Simulation summary

Fe9Co7 (space group Pm-3m, #221), Mn substituting for Fe (MnFe) (next to 8 Fe), 11.1% Mn doping by WC -> electronic DOS in a window of about ±0.4 eV centered on the Fermi energy 0.739 states/eV per atom, spin polarization near the Fermi level -23.43 %, net μ_spin per cell 36.13 μB, maximum local spin moment 2.735 μB
Pt2Si (space group I4/mmm), neutral Si-on-Pt antisite, 24-atom cell by DFT (PBE) -> electronic DOS in a window of about ±0.4 eV centered on the Fermi energy 0.365 states/eV per atom
ordered W0.5Mo0.5Si2 (space group Imma, #74) by DFT (PBEsol) -> electronic DOS in a window of about ±0.4 eV centered on the Fermi energy 0.120 states/eV per atom, isotropic shear modulus μ (Hill approximation) 196.3 GPa, Young's modulus E in the Hill approximation 456.8 GPa
YCI, neutral vacancy on the Y sublattice (VY) in a sheet, 24 atoms per supercell by DFT (PBEsol) -> electronic DOS in a window of about ±0.4 eV centered on the Fermi energy 0.228 states/eV per atom
BiTaN2S (space group P-6m2), Cd substituting for Bi, 1 in 6 by DFT (PBEsol) -> electronic DOS in a window of about ±0.4 eV centered on the Fermi energy 0.226 states/eV per atom
BaPt5 (space group P6/mmm) by vdW-DF (remark: doubtful: the average over energy may be far from the value at the Fermi level itself, and can even change the other way) -> electronic DOS in a window of about ±0.4 eV centered on the Fermi energy 0.736 states/eV per atom
ordered Hf0.5Zr0.5N (space group P-6m2, #187), C substituting for N (CN), 12.5% C doping by vdW-DF-C09 -> electronic DOS in a window of about ±0.4 eV centered on the Fermi energy 0.244 states/eV per atom
Y3TiO6 (space group P-62m, #189) by DFT (r2SCAN) -> electronic DOS in a window of about ±0.4 eV centered on the Fermi energy 0.335 states/eV per atom, spin polarization near the Fermi level 66.29 %, maximum local spin moment 0.664 μB
L11 PtPd, Au substituting for Pt (AuPt), 1 in every 16 substituted by DFT (PBE) (remark: doubtful) -> electronic DOS in a window of about ±0.4 eV centered on the Fermi energy 1.573 states/eV per atom
Co9S8 (space group I4/mmm), I substituting for S (4-fold site), 1 in 16 by LAK -> electronic DOS in a window of about ±0.4 eV centered on the Fermi energy 0.494 states/eV per atom
InGa2AsSb2 (space group P3m1, #156), Sn substituting for Sb (SnSb) (next to 1 Ga and 3 In), 1 in every 8 substituted by DFT (r2SCAN) -> electronic DOS in a window of about ±0.4 eV centered on the Fermi energy 0.104 states/eV per atom
YNiAl (space group P-62m) by r2SCAN+rVV10 -> electronic DOS in a window of about ±0.4 eV centered on the Fermi energy 0.692 states/eV per atom
IrCuAl4 (space group R-3m, #166) by DFT (PBE) -> electronic DOS in a window of about ±0.4 eV centered on the Fermi energy 0.367 states/eV per atom
TaMoS2Se2 (space group P-6m2, #187), neutral S antisite on the Se site (SSe), 24 atoms per supercell by vdW-DF-cx (remark: doubtful) -> electronic DOS in a window of about ±0.4 eV centered on the Fermi energy 0.368 states/eV per atom
InAl3C3 (space group P-6m2, #187), neutral vacancy on the C sublattice (VC) (4-fold site), 28 atoms per supercell by DFT (PBEsol) -> electronic DOS in a window of about ±0.4 eV centered on the Fermi energy 0.191 states/eV per atom
Pt7Au (space group Fm-3m, #225), Pb substituting for Pt (PbPt) (next to 12 Pt), 1 in every 28 substituted by DFT (PBEsol) -> electronic DOS in a window of about ±0.4 eV centered on the Fermi energy 1.157 states/eV per atom